First-principles data

compound	space group	system	theory	remark	surface energy per unit area [J m⁻²]
Mg3PdAu	Cmcm	(110) surface, 9.0 Å film	DFT (LDA)	doubtful: it includes the strain energy of another functional's geometry	1.33
RhAl8	I4/mmm	(100) surface, 8.4 Å film	HSEsol	doubtful: it includes the strain energy of another functional's geometry	1.16
FePt2Zn	P4/mmm	(110) surface, 9.8 Å film	DFT-r2SCAN	-	2.03
InGa₃N₂As₂ (112̄0) surface	P3m1	7.2 Å film	DFT-HSE06	doubtful: it includes the strain energy of another functional's geometry	-0.18